DFT results

Task: estimate the transition-state theory on rev-vdW-DF2//r²SCAN+rVV10 (no better than guessing on published processes) result for the initial uptake of RuO4 after the inhibitor benzotriazole (100 Pa; a layer with a one-molecule gap in each cell wherever it stays) on bare Cu(111) versus methylated amorphous SiO<sub>2</sub> (SiOCH model) with 2.8 Si-CH<sub>3</sub> per nm² and 1.4 OH per nm² (gas-phase precursor at a pressure of 10 Pa) (remark: this method missed its lab check on sticking probabilities; first steps on ideal surfaces, not a film's selectivity; one patch of a glass that a learned potential made; the slab may have a lower form; this approach missed its lab check on selectivity; uptake on Cu(111) is rough; uptake on SiOCH may be too low).
Answer: log10 of the uptake rate on Cu(111) over that on SiOCH (150 °C) 11.4, log10 of the uptake rate on Cu(111) over that on SiOCH (250 °C) 9.4 and log10 of the uptake rate on Cu(111) over that on SiOCH (350 °C) 8.0